Computed values

* ordered Cs2S0.5Se0.5 (No. 166): B3PW91 calculated band-gap energy 3.21 eV
* intermetallic Pd2Au3Sn2 (No. 12), (010) face, film 8.7 angstroms in thickness: WC calculated band-gap energy 0.00 eV
* intermetallic Ti4AuGa3 (No. 123): DFT-r2SCAN calculated band-gap energy 0.00 eV
* La5NS4 (No. 166): DFT-PBEsol calculated band-gap energy 0.00 eV